HSE06 with spin-orbit coupling predicts that KP (potassium monophosphide) (space group P2_12_12_1) has a spin splitting at the bottom of the conduction band with the HSE06 hybrid functional of 0.000 meV, a bandgap calculated using HSE06 with SOC of 1.82 eV, a HSE06 spin splitting at the valence band maximum of 0.000 meV, a coefficient of the k-linear term in the valence-band-edge spin splitting calculated with HSE06 of 0.03 eV Å, a HSE06 k-linear spin-splitting coefficient at the CBM of 0.01 eV Å and a HSE06 lowest direct band gap minus fundamental band gap, both including spin–orbit coupling of 0.00 eV.
r2SCAN predicts that PdAs2 (space group Pa-3) has a modulus of rigidity of 64 GPa and a modulus of elasticity of 163 GPa.
r2SCAN+rVV10 predicts that NaCd2InTe4 (space group I-42m) has a volume of 36 Å³/atom.
r2SCAN gives MoOF3 (space group P21/c) a net magnetization of 0.0 μB per atom.